Simulation summary

DFT (r2SCAN) gives MoPt7 (space group I4/mmm) a nearest neighbours (Mo–Pt) of 2.74 Å and a nearest neighbours (Pt–Pt) of 2.74 Å.
r²SCAN+rVV10 gives Y10SiSb5 (space group Pmc2_1) a nearest neighbours (Y–Si) of 2.84 Å and a nearest neighbours (Y–Sb) of 2.98 Å.
r²SCAN+rVV10 gives Ba3Pt2Sb4 (space group C2/m) a nearest neighbours (Pt–Sb) of 2.59 Å, a nearest neighbours (Ba–Pt) of 3.38 Å and a nearest neighbours (Ba–Sb) of 3.44 Å.
DFT (r2SCAN) predicts that CrZn2Ga (space group P4/mmm) has a nearest neighbours (Cr–Ga) of 2.71 Å and a nearest neighbours (Zn–Zn) of 2.71 Å.
DFT (r2SCAN) predicts that TiV2Pt (space group Ama2) has a nearest neighbours (V–V) of 2.42 Å, a nearest neighbours (Ti–V) of 2.43 Å and a nearest neighbours (Ti–Pt) of 2.70 Å.
DFT (r2SCAN) gives Ti4C3N (space group Pm-3m) a nearest neighbours (Ti–C) of 2.15 Å and a nearest neighbours (Ti–N) of 2.15 Å.
DFT (r2SCAN) gives CaLa2Cu4Si4 (space group Immm) a nearest neighbours (Cu–Si) of 2.35 Å, a nearest neighbours (Ca–Cu) of 3.12 Å and a nearest neighbours (La–Cu) of 3.13 Å.
DFT (r2SCAN) gives PrPd2As2 (space group I4/mmm) a nearest neighbours (As–As) of 2.51 Å, a nearest neighbours (Pd–As) of 2.54 Å and a nearest neighbours (Pr–As) of 3.29 Å.